Calculated properties

With PBEsol ΔSCF on r²SCAN+rVV10 geometries, we obtain for a surface Ni atom (bonded to 3 Si, and to N of the adsorbate; level with the adsorbate-free surface's top heavy atom) beside intact adsorbed NO on clean NiSi(010) (Pnma setting, b the shortest axis) (coverage = 0.89/nm2) (remark: its lab check passed, but had no case like this; the thin slab distorts; the surface is metastable, as it has a lower form; its calibration, in a metal, may not carry over; at best metastable, as a reacted form is lower) a core-level Ni 2p3/2 binding energy (from the Fermi level, calibrated to one measured line) of 852.69 eV. With r²SCAN ΔSCF on r²SCAN+rVV10 geometries, we obtain for a surface Ni atom (bonded to 6 Al and 4 Ni, and to C of the adsorbate; level with the adsorbate-free surface's top heavy atom) beside reacted COS (split into CO (on Ni) and S (on Al and Ni)) on bare, unpassivated (110) NiAl (coverage = 1.08/nm2) (remark: its lab check passed, but had no case like this; other products may be lower) a core-level Ni 2p3/2 binding energy (from the Fermi level, calibrated to one measured line) of 853.78 eV, a core-level Ni 2p3/2 binding-energy shift (relative to the substrate's own line) of 0.90 eV, an initial-state part of the Ni 2p3/2 shift (relative to the substrate's own line) of 0.97 eV and a final-state (screening) part of the Ni 2p3/2 shift (relative to the substrate's own line) of -0.07 eV.